DFT results

Crystal	System	Theory	Remark	Binding energy Eb of the ruthenium 3d5/2 level with respect to the Fermi energy after calibration to one experimental line [eV]	Ru 3d5/2 chemical shift referenced to the substrate's own Ru 3d5/2 line [eV]
clean Ru(0001)	surface Ru atom (bonded to H and 9 Ru, and to Si of the adsorbate; 0.1 Å above the adsorbate-free surface's top heavy atom; one of 2 alike) beside reacted SiH3 (split into SiH (on Ru) and 2 × H (on Ru)), adsorbed at a surface density of 0.99 × 10¹⁴ per cm²	PBEsol ΔSCF on r²SCAN+rVV10 geometries	its lab check passed, but had no case like this; other products may be lower	279.62	-0.37